First-principles data

At the PBEsol level, Mn5Fe3Co4Sn2Si2 [I-42m] shows an E_f of -0.1 eV per atom.
According to PBEsol, a Co-for-Ni substitution (site 2 of 3) in tetragonal Ni₆Sb [#123] (1 in 24) has an energy of substitution of 0.0 eV.
According to r2SCAN+rVV10, the (010) surface of Pt5NiGeSi2 [Amm2] (17.3 Å film) has a density of states within about 0.2 eV of the Fermi energy of 0.237 states/eV per atom.
At the HSE06 level, a Zn-for-Ga substitution in monoclinic CrGaF₄ [#15] (1 in 6) (remark: doubtful: it includes the strain energy of another functional's geometry) shows an energy of substitution of 0.9 eV.
According to HSEsol, monoclinic HfTe₃ [#11] has a density of states within about 0.4 eV of the Fermi energy of 0.241 states/eV per atom.
At the r2SCAN level, monoclinic BaAuSbTe₃ (010) [#11] (11.1 Å film) shows an ionization potential of 4.5 eV.
According to r2SCAN+rVV10, a neutral vacant Cr site in tetragonal TaWCr₂ [#123] (32-atom cell, from the pure elements) has an E_form of 2.7 eV.
At the r2SCAN+rVV10 level, CoSI [C2/m] shows a lattice constant a of 12.83 angstrom, a unit-cell parameter b of 3.496 angstrom, a c-axis lattice parameter of 6.154 angstrom, a density of 5.535 g/cm3, a ⟨dNN⟩ of 2.333 angstrom and an interaxial angle β in the conventional cell of 108.6 degrees.
At the HSE06 level, a slab cut parallel to the (010) plane of CaZrO₃ (about 10 Å thick (on the ordered crystal's own axes), with Zn for the outermost Ca) shows an electron affinity (EA) of 3.2 eV.
According to HSE06+D3(BJ), a sheet of Hf3S4Te2 [C2/m] (2 layers) has a density of states within about 0.2 eV of the Fermi energy of 0.057 states/eV per atom.
According to HSE06, cubic Pd₆Zn₂B (111) [#225] (18.3 Å film) (remark: doubtful: it includes the strain energy of another functional's geometry) has a surface energy σ of 1.2 J m⁻².
At the r2SCAN level, Ta3Si5C8 [P3m1] shows an E_f of -0.1 eV per atom.
According to r2SCAN, CdGaNO [Pca21] has an E_f of -0.9 eV per atom.
At the r2SCAN level, a neutral Sn-on-Zr antisite (14-fold site) in Zr6Sn2O [P4/mnc] (36-atom cell) shows a mean outward NN displacement Δr around the defect of 0.450 angstrom and a max. displacement of host atoms of 0.451 angstrom.
According to HSE06, the (11-20) surface of LaIrCoO6 [P312] (10.1 Å film) (remark: doubtful: this k-mesh is coarse for a metal) has an ionization potential of 6.9 eV.
According to HSE06, orthorhombic Zr₃GeO₈ [#42] has a lattice constant a of 5.003 angstrom and a c-axis lattice parameter of 10.45 angstrom.
According to LDA, hexagonal Ti₄InC₂P (112̄0) [#187] (7.8 Å film) has a density of states within about 0.2 eV of the Fermi energy of 0.591 states/eV per atom.
According to r2SCAN, rhombohedral BaIrIn₂ (112̄0) [#160] (4.7 Å film) has a surface energy σ of 0.7 J m⁻².
At the PET-OMat-S (machine-learned potential) level, monoclinic Co₄Ni₃Pt₂Cu [#8] shows an atomic volume of 12 A^3/atom.
At the r2SCAN level, monoclinic Ba₂CaMgCd₂P₂As₂ [#8] shows an aggregate shear-wave velocity VS of 2.493 km/s and a θD from elastic constants of 276.7 K.
According to HISS, the (111) surface of L12 MnPd3 [Pm-3m] (11.1 Å film) has a magnetization M of 1.4 μ_B/atom.
At the r2SCAN level, the (100) surface of BaAgCuSb2 [P4/nmm] (7.1 Å film) shows a density of states within about 0.2 eV of the Fermi energy of 0.449 states/eV per atom.
According to r2SCAN+SOC, a neutral In self-interstitial in tetragonal Ir₄InSe₈ [#119] (26-atom cell, from the pure elements) (remark: doubtful: it includes the strain energy of another functional's geometry) has an E_form of -0.4 eV.
At the LDA level, tetragonal RhCo₂Ni (100) [#139] (7.1 Å film) shows an electron work function of 4.7 eV.
According to r2SCAN, a neutral Se self-interstitial in rhombohedral Hg₂SeTe [#160] (32-atom cell, from the pure elements) has an E_form of 0.8 eV.
According to r2SCAN, orthorhombic CaMgB₈ [#31] has an E_f of -0.3 eV per atom.
According to MS1, a Ga-for-Pb substitution in monoclinic LiPbBr₃ [#11] (1 in 6) (remark: doubtful: it includes the strain energy of another functional's geometry) has an energy of substitution of 1.4 eV.
According to EAM (force field), rhombohedral Ta₅Ni₈ [#166] has a single-crystal elastic constant C11 of 208.7 GPa, a single-crystal elastic constant C12 of 126.3 GPa, a single-crystal elastic constant C13 of 93.61 GPa, a single-crystal elastic constant C33 of 213.3 GPa and a single-crystal elastic constant C44 of -55.92 GPa.
According to Stillinger-Weber (force field), monoclinic Cd₅SSe₂Te₂ [#8] has a Voigt–Reuss–Hill shear modulus of 26.44 GPa, a Young's modulus E in the Hill approximation of 67.28 GPa, a Voigt-Reuss-Hill Poisson ratio ν_VRH of 0.272, an isotropic aggregate VP of 3.858 km/s, an aggregate shear-wave velocity VS of 2.158 km/s and a θD from elastic constants of 231.5 K.
At the SOGGA level, a neutral vacant In site in rhombohedral Ag₁₂In₆Sn [#148] (38-atom cell, from the pure elements) (remark: doubtful: it includes the strain energy of another functional's geometry) shows an E_form of 0.8 eV.
At the HSE06 level, K2AgBr5 [I4mm] shows a calculated bandgap energy of 0.7 eV.
At the PBEsol level, a slab cut parallel to the (0001) plane of CoNi₃Cu₂ (about 12 Å thick, with Pd for the outermost Ni) shows a ⟨dNN⟩ of 2.444 angstrom, a thickness excluding van der Waals radii of 10.49 angstrom and a nearest-neighbor distance between a substituted site and the rest of the film of 2.469 angstrom.